Calculated properties

[r²SCAN] ordered Sr₀.₂₅Ca₀.₇₅Si₂ [C222], uniaxial [010] strain of -3.6% (remark: doubtful): energy relative to the unstrained cell = 12.92 meV/atom
[PET-OMAD-S (machine-learned potential)] ordered Sn₀.₈Ge₀.₂Se₀.₂Te₀.₈ [R3m], biaxial ε∥ = +2.4%, (0001) plane: energy relative to the unstrained cell = 4.845 meV/atom, mean in-plane stress, positive in tension = 1.095 GPa
[SevenNet-l3i5 (machine-learned potential)] Au₂PbPSb [Amm2], biaxial ε∥ = +1.5%, (001) plane: energy relative to the unstrained cell = 0.659 meV/atom, mean in-plane stress, positive in tension = 0.234 GPa
[GFN1-xTB (tight binding)] ordered Si₀.₅Ge₀.₅ [Pm], uniaxial [001] strain of -2%: energy relative to the unstrained cell = 3.073 meV/atom, uniaxial stress, positive in tension = -2.111 GPa
[GGA-PBEsol] anatase TiO₂, (110) in-plane biaxial strain of +1%, no out-of-plane cell relaxation: energy relative to the unstrained cell = 2.448 meV/atom, mean in-plane stress, positive in tension = 3.870 GPa
[GFN1-xTB (tight binding)] Sn₃Ge₄C [P3m1], biaxial ε∥ = -0.75%, (101̄0) plane (remark: doubtful: the cells may differ in a second way, such as a distortion that only some of them made, so their differences needn't come from the stated change): energy relative to the unstrained cell = -0.967 meV/atom, mean in-plane stress, positive in tension = -1.084 GPa
[PET-OMat-S (machine-learned potential)] Fe₃CoS₂Se₂ [Pm], uniaxial [100] strain of -3%: energy relative to the unstrained cell = 7.343 meV/atom, uniaxial stress, positive in tension = -6.159 GPa
[PET-OMat-S (machine-learned potential)] MnFe [P4/mmm], -3% biaxial strain in the (100) plane: energy relative to the unstrained cell = 21.74 meV/atom, mean in-plane stress, positive in tension = -10.05 GPa
[SevenNet-l3i5+D3(BJ) (machine-learned potential)] ilmenite-type ZnSnO₃, biaxial ε∥ = +1%, (101̄0) plane: energy relative to the unstrained cell = 1.526 meV/atom, mean in-plane stress, positive in tension = 2.042 GPa
[PET-OMat-S (machine-learned potential)] HfSnO₄ [Cmmm], biaxial ε∥ = -0.8%, (010) plane: energy relative to the unstrained cell = 2.731 meV/atom, mean in-plane stress, positive in tension = -4.375 GPa
[PET-MAD-S 1.6 (machine-learned potential)] TaNbCN [Cm], uniaxial [100] strain of +1.2%: energy relative to the unstrained cell = 1.801 meV/atom, uniaxial stress, positive in tension = 4.323 GPa
[MACE-MPA-0 (machine-learned potential)] ScBi2GaO6 [R3], -1% uniaxial strain along [0001]: energy relative to the unstrained cell = 0.543 meV/atom, uniaxial stress, positive in tension = -1.266 GPa